[r2SCAN+rVV10] bare W(110), F atom (bonded to 3 W of the surface; one of 2 alike) of reacted NF3 (split into N (on W) and 3 × F (on W)), coverage 0.88 per nm² (remark: other products may be lower): shortest F–W bond length to the surface = 2.12 Å, max. F-W bond length (adsorbate-substrate) = 2.31 Å, vertical position with respect to the top non-H surface atom prior to adsorption = 1.5 Å